Calculated properties

HSE06 gives Al6 Ir1 O12 (R3̄, #148) a computed band gap of 1.71 eV.